First-principles data

Compound, Symmetry, Method, Formation energy per atom [eV/atom]
monoclinic Al2 Pd2 Zn3, No. 12, r2SCAN, -0.49
triclinic Bi4 Cu2 La1 O12 Sr3, No. 1, r²SCAN+rVV10, -1.98
trigonal Cu1 F6 Ni1 Pb1, No. 163, r²SCAN+U, -2.21
rhombohedral Cl6 K1 Rb3 V1, No. 167, r²SCAN+U+rVV10, -2.10